Within r²SCAN, Li5NCl2 (space group R-3m) (+1.5% uniaxial strain along [1-100]) is found to have a unit-cell edge length a of 3.660 Å, a lattice constant c of 28.50 Å, a theoretical density of 1.819 g/cm^3, a mean nearest-neighbour (NN) spacing of 2.186 Å, a shortest center-to-vertex distance in the Cl coordination polyhedron of 2.509 Å and a first-shell Cl bond distance (max.) of 2.591 Å.

Within PET-MAD-S 1.6 (machine-learned potential), BaLi$_{4}$La (space group F$\bar{4}$3m) is found to have a volume per atom of 30.1 Å3/atom.

CaLaFe$_{3}$O$_{7}$ (space group Cmm2) was studied in r²SCAN, where its magnetization M equals 0.42 Bohr magnetons per atom.

Ru$_{5}$Ni$_{3}$ (space group Pmm2) was studied in PBEsol, where its ΔE$_{f}$ equals 0.13 eV atom⁻¹.